[EAM (force field)] Ni3Cu2Al (space group No. 12) (remark: doubtful: the cell is unstable against strain in DFT): C44 = 26.97 GPa, Poisson's ratio νH in the Hill approximation = 0.386, speed of sound (longitudinal, polycrystalline) = 4.300 km/s, aggregate shear-wave velocity VS = 1.850 km/s, θD from elastic constants = 268.0 K
[PET-OMAD-S+D3(BJ) (machine-learned potential)] SnPtS4 (space group No. 156) (remark: doubtful: it relaxed to a cell whose proportions differ from the given one's by over 8%): bulk modulus B0 = 61 GPa
[LDA] SnNbMoS6 (space group No. 156) (remark: doubtful: it includes the strain energy of another functional's geometry): formation energy per atom = -0.77 eV atom⁻¹
[r2SCAN] BiInO3 (space group Pna21) (remark: doubtful): average electron effective mass = 0.90 m₀
[MACE-MPA-0 (machine-learned potential)] ZrMoSi2C4 (space group No. 156) (remark: doubtful: it relaxed to a cell whose proportions differ from the given one's by over 8%; without LO-TO splitting): top zone-centre optical mode = 697 cm-1
[r2SCAN+D3(BJ)] C2H6Br5SeTa (space group No. 36): average volume per atom = 19.8 Å³/atom
[vdW-DF-cx] CoIn (space group Pm-3m): average volume per atom = 14.6 Å³/atom
[PBEsol+SOC] ZrMn2Pd9 (space group P4/mmm): total magnetic moment per atom = 0.71 μB/atom
[r2SCAN] Nb4W5Mo (space group No. 123), -2.4% uniaxial strain along [100], other dimensions held: density of electronic states g(E) within roughly 0.2 eV on either side of the Fermi level = 0.484 states/eV per atom, energy difference ΔE with respect to the unstrained lattice = 14.30 meV/atom, uniaxial stress σ (positive in tension) = -11.43 GPa
[r2SCAN] Cs2GeClBr3 (space group No. 71): average volume per atom = 37.6 Å³/atom
[HSE06] In2Al3AsP4 (space group No. 160), +1.6% biaxial strain in the (0001) plane: calculated E_gap = 1.63 eV
[r2SCAN] beta′-TiNi2Al: formation energy per atom = -0.64 eV atom⁻¹
[PBEsol] AlSbSSe3 (space group P1): average volume per atom = 27.5 Å³/atom
[r2SCAN] hexagonal HfB2, +3% uniaxial strain along [0001], other dimensions held (remark: without LO-TO splitting): top zone-centre optical mode = 815 cm-1
[PBEsol] Ti5In2 (space group No. 12): average volume per atom = 17.6 Å³/atom
[PBEsol] Cd3Hg2SeTe4 (space group No. 160): average volume per atom = 33.2 Å³/atom